TaNi2Rh in Amm2, No. 38 by DFT (r2SCAN) -> resistivity times mean free path along worst axis 57.8 ×10⁻¹⁶ Ω m²
Zr3Cu4 in I4/mmm, No. 139 by DFT (r2SCAN) -> resistivity times mean free path along worst axis 36.8 ×10⁻¹⁶ Ω m², spin polarisation of current -17 %
Ti3Ta2Ge3 in P63/mcm by DFT (r2SCAN) -> resistivity times mean free path along worst axis 30.4 ×10⁻¹⁶ Ω m²
Sr2In3Ge2 in C2/m, No. 12 by DFT (r2SCAN) -> resistivity times mean free path along worst axis 24.2 ×10⁻¹⁶ Ω m²
LaY3Al8 in R3m by DFT (r2SCAN) -> resistivity times mean free path along worst axis 23.4 ×10⁻¹⁶ Ω m²
CaBi2 in I4_1/amd, No. 141 by r2SCAN+rVV10 -> resistivity times mean free path along worst axis 151 ×10⁻¹⁶ Ω m²
Ti6O7 in P-1 by r2SCAN+U -> resistivity times mean free path along worst axis 218 ×10⁻¹⁶ Ω m²
Zr4FeCoP2 in Pm, No. 6 by DFT (r2SCAN) -> resistivity times mean free path along worst axis 55.1 ×10⁻¹⁶ Ω m²